r2SCAN+rVV10 run on pristine W(110), methoxo(methyl)bis(methylcyclopentadienyl)hafnium adsorbed on a full inhibitor layer of (dimethylamino)trimethylsilane (bound by SiMe3(NMe2) → SiC5H14N* + ½ H2; 2.0 per nm²), cell footprint 1.48 nm² finished: d_min(C_molecule–H_inhibitor) = 2.53 angstrom, Δz of the precursor's Hf from the undisturbed layer's top heavy atom, positive above it = 3.0 angstrom, Bader charge of the adsorbate = 0.00 e
r2SCAN+rVV10 run on AlN with 18.8% cation-site Si doping compensated by 6.25% cation-site vacancies in the layered-hexagonal (h-BN-type) phase, layers held planar, fully relaxed Al36Si9N48 supercell, one special quasi-random structure finished: average Bader charge of Al = 2.53 e, average Bader charge of Si = 3.16 e, average Bader charge of N = -2.49 e